Computed values

[ωB97M-V//ωB97X-D3(BJ)] gaseous NHSiMe3, name: trimethylsilylaminyl radical: N 2p component of the MO emptied upon vertical ionization = 67 %, C 2p component of the MO emptied upon vertical ionization = 19 %, N 2s component of the MO emptied upon vertical ionization = 5 %, root-mean-square orbital radius r_rms of the electron removed by vertical ionization = 1.7 Å
[DFT-PBEsol] Σ89 (994)[1-10] symmetric tilt grain boundary in bcc Mo (remark: not checked against measurements): work of separation = 4.55 J/m^2
[r2SCAN+rVV10] In substituting for Mo in free-standing monolayer 2H-MoTe2 (remark: such values missed their lab check): ε(+/0) − Ev = -0.15 eV, Ec − ε(+/0) = 1.32 eV, ε(+1/0) vs. vacuum = -5.23 eV, ε(0/-) − Ev = 0.75 eV, Ec − ε(0/-) = 0.42 eV, ε(0/-1) vs. vacuum = -4.32 eV
[DD-PBE0 on HSE06 geometries] IGZO (InGaZnO4) (P2/m), Zn monovacancy next to a W dopant on an In site, Ga and Zn ordered in rows, charge +2, spin 1/2, on the In site with 6 O at a mean 2.19 Å, about C1 symmetry, nucleus: Ga with 4 O at 1.85 to 1.88 Å, 2.54 Å from the atom with the most spin (remark: not fully relaxed; the isotropic part lacks core polarization): ⁶⁹Ga isotropic hyperfine coupling = -48.9 MHz, axial hyperfine coupling constant b of ⁶⁹Ga (with A∥ = a + 2b) = 0.76 MHz
[B2GP-PLYP-D3(BJ)//ωB97X-D3(BJ)] ZrO⁻ + F dissociation channel of electron attachment to an isolated ZrOF molecule (remark: not checked against measurements): 0 K thermochemical threshold energy = 5.23 eV
[PBE0-D3(BJ)/SMD//B3LYP-D4] H3O⁺-mediated hydrolytic rupture of the Zr–N bond of the oxidized zirconium nitride surface model Zr(OH)3-NH2 in aqueous acid, 3 further explicit waters, etchant at 1 mol/L, hydrolysis (remark: this method missed its lab check; includes the metal's uptake of water; the metal may hold too few waters): free energy of the pre-reaction complex with respect to the isolated reactants at 25 °C = -109.4 kJ mol⁻¹, free energy barrier to Zr–N bond breaking measured from the isolated reactants at 25 °C = -60.3 kJ mol⁻¹, ΔG of the product complex vs. separated reactants (25 °C) = -105.1 kJ mol⁻¹
[transition-state theory on r2SCAN+rVV10] α-cristobalite SiO2(101) slab terminated with NH2 at 4.9 groups/nm², reaction N-H* + MoCl5 → N-MoCl4* + HCl, 1.63 nm² cell, gas at 10 Pa (remark: this method missed its lab check on sticking probabilities; the adsorbed by-product has given its proton to another atom; the slab has a lower form; the surface is metastable, as it has a lower form): log10 of the site-normalized net reaction rate in s⁻¹ at 150 °C, with competing channels neglected = 4.1, log10 of the site-normalized net reaction rate in s⁻¹ at 250 °C, with competing channels neglected = 4.1, log10 of the site-normalized net reaction rate in s⁻¹ at 350 °C, with competing channels neglected = 4.1, log10 of the site-normalized net reaction rate in s⁻¹ at 450 °C, with competing channels neglected = 4.0
[rev-vdW-DF2] SiCl4 on the silicon-terminated (021) surface of C49-phase TiSi2 (lattice parameters a < c < b) (remark: this method missed its lab check on binding energies): ΔG_ads (harmonic approximation, 200 °C, 10 Pa) = 0.82 eV, ΔG_ads (harmonic approximation, 300 °C, 10 Pa) = 1.05 eV, ΔG_ads (harmonic approximation, 400 °C, 10 Pa) = 1.28 eV
[HSE06 on r2SCAN+rVV10 geometries] monoclinic (P21/c) HfO2 with La on 12.5% of the cation sites and compensating vacancies on 3.12% of the O sites, clamped to the polar phase's (001) plane at -2% biaxial strain, in its own lowest orientation, one quasi-random Hf28La4O62 cell (remark: not checked against measurements): theoretical band gap Eg (counting any defect levels) = 5.38 eV
[rev-vdW-DF2//r2SCAN+rVV10] clean (-111)-oriented slab of monoclinic HfO2, ligand transfer O* + SOCl2 → O-SOCl* + Cl*, which hands Cl to a top Hf atom (originally bonded to 6 O), 1.31 nm² cell (remark: not checked against measurements; a higher saddle may lie on the way; the ligand ends on another atom; the saddle covers only a later part of the step; the saddle covers only part of the step): reverse activation barrier, Ea,rev = 1.72 eV
[LAK on r2SCAN geometries] amorphous In-Zn-O with In:Zn = 1:3, O atom (bonded to 3 Zn at 1.86 to 1.95 Å), defect-free, quenched sample 1 (remark: such values missed their lab check; a learned potential made the glass): ¹⁷O quadrupole coupling constant (C_Q) = 2.69 MHz
[PBEsol ΔSCF on r2SCAN+rVV10 geometries] gaseous tetrakis(tert-butoxo)zirconium (Zr(OtBu)4), Zr atom (bonded to 4 O), isolated molecule (remark: its lab check passed, but lacked some of these elements; its calibration, in a metal, may not carry over; less sure for a transition metal in a compound): Zr 3d5/2 XPS binding energy on the vacuum scale with single-line experimental calibration = 186.13 eV